r2SCAN+rVV10 with HSE06 band edges run on trigonal Nd2O2Se(0001)/cubic InP(111)B stack (remark: 4f levels left out) finished: valence offset (film less substrate) = 0.216 eV, conduction offset (film less substrate) = 1.82 eV
r2SCAN+rVV10 with HSE06 band edges run on trigonal CaSb2O6(10-12)/cubic Si(100) stack finished: valence offset (film less substrate) = -4.29 eV, conduction offset (film less substrate) = -0.604 eV
r2SCAN+rVV10 with HSE06 band edges run on cubic ZnSe(111)B/trigonal SrZn2P2(0001) stack, fit 2 finished: valence offset (film less substrate) = -1.64 eV, conduction offset (film less substrate) = -0.740 eV
r2SCAN+rVV10 with HSE06 band edges run on Fm-3m RbCl(100) on P21/c TaON(11-1) finished: valence offset (film less substrate) = -1.13 eV, conduction offset (film less substrate) = 2.08 eV
r2SCAN+rVV10 with HSE06 band edges run on cubic CaO(100)/γ-AgI(100) stack finished: valence offset (film less substrate) = -0.204 eV, conduction offset (film less substrate) = 2.83 eV
r2SCAN+rVV10 with HSE06 band edges run on I-43m Ca4Al6O13(100) on Cmce Ba5Sb4(100) finished: valence offset (film less substrate) = -3.54 eV, conduction offset (film less substrate) = 1.34 eV
r2SCAN+rVV10 with HSE06 band edges run on R-3m BaTiF6(01-12) on P2/c MgWO4(110) finished: valence offset (film less substrate) = -2.08 eV, conduction offset (film less substrate) = -0.251 eV
r2SCAN+rVV10 with HSE06 band edges run on P-43m Cu3VS4(110) on Fm-3m K2S(110) finished: valence offset (film less substrate) = 0.356 eV, conduction offset (film less substrate) = -0.997 eV
r2SCAN+rVV10 with HSE06 band edges run on InSe(0001) (P63/mmc)/hexagonal MoTe2(0001) stack, fit 2 finished: valence offset (film less substrate) = -0.471 eV, conduction offset (film less substrate) = -0.558 eV
r2SCAN+rVV10 with HSE06 band edges run on cubic YN(100)/cubic Si(100) stack finished: valence offset (film less substrate) = -0.831 eV, conduction offset (film less substrate) = -0.882 eV
r2SCAN+rVV10 with HSE06 band edges run on cubic Ar(111)/hexagonal ZnO(0001)A stack, fit 2 finished: valence offset (film less substrate) = -5.02 eV, conduction offset (film less substrate) = 2.87 eV
r2SCAN+rVV10 with HSE06 band edges run on rhombohedral BaSnF6(10-10)/monoclinic BiVO4(010) stack finished: valence offset (film less substrate) = -3.38 eV, conduction offset (film less substrate) = 1.23 eV
r2SCAN+rVV10 with HSE06 band edges run on tetragonal CuInSe2(101)/rhombohedral AgScO2(0001) stack finished: valence offset (film less substrate) = 0.765 eV, conduction offset (film less substrate) = -2.02 eV
r2SCAN+rVV10 with HSE06 band edges run on zircon-type TaBO4(110)/monoclinic La2Si2O7(001) stack finished: valence offset (film less substrate) = -1.03 eV, conduction offset (film less substrate) = -2.68 eV
r2SCAN+rVV10 with HSE06 band edges run on cubic BP(100)/trigonal Te(10-10) stack finished: valence offset (film less substrate) = -0.993 eV, conduction offset (film less substrate) = 0.546 eV
r2SCAN+rVV10 with HSE06 band edges run on tetragonal CuInSe2(110)/cubic CdS(110) stack finished: valence offset (film less substrate) = 1.14 eV, conduction offset (film less substrate) = -0.230 eV; vs measured: the interface of CdS with CuInSe2: valence band offset = 0.8 eV (CuInSe2's edge is the higher, polycrystal, Cu-poor CuInSe2 film surface, chemical bath deposited CdS with S/Se intermixing, photoelectron spectroscopy); the interface of CdS with CuInSe2 (chalcopyrite): conduction band offset = 0.7 eV (in size, single crystal, (011) face, 298 K, CdS deposited at room temperature, non-reactive interface, photoelectron spectroscopy)
r2SCAN+rVV10 with HSE06 band edges run on cubic Si(111)/β-TeO3(10-11) stack finished: valence offset (film less substrate) = 2.49 eV, conduction offset (film less substrate) = 0.455 eV
r2SCAN+rVV10 with HSE06 band edges run on P-3m1 AgScSe2(10-12) on R-3c ScBO3(10-14) finished: valence offset (film less substrate) = 3.57 eV, conduction offset (film less substrate) = -1.39 eV
r2SCAN+rVV10 with HSE06 band edges run on Fm-3m KI(110) on P63/mmc MoSe2(0001) finished: valence offset (film less substrate) = -0.729 eV, conduction offset (film less substrate) = 2.58 eV
r2SCAN+rVV10 with HSE06 band edges run on monoclinic CuNbO3(110)/hexagonal CdS(10-10) stack finished: valence offset (film less substrate) = -0.0507 eV, conduction offset (film less substrate) = -0.000717 eV
r2SCAN+rVV10 with HSE06 band edges run on P63/mmc LaSeF(10-10) on Pnma MoO3(100) finished: valence offset (film less substrate) = 2.87 eV, conduction offset (film less substrate) = 2.11 eV
r2SCAN+rVV10 with HSE06 band edges run on hexagonal WSe2(0001)/cubic GeTe(111) stack finished: valence offset (film less substrate) = -0.633 eV, conduction offset (film less substrate) = 0.501 eV
r2SCAN+rVV10 with HSE06 band edges run on P21/c La2Si2O7(001) on P-3m1 La2O3(0001) finished: valence offset (film less substrate) = -0.799 eV, conduction offset (film less substrate) = 0.875 eV
r2SCAN+rVV10 with HSE06 band edges run on cubic RuSi(110)/cubic LiBr(110) stack finished: valence offset (film less substrate) = 2.82 eV, conduction offset (film less substrate) = -2.62 eV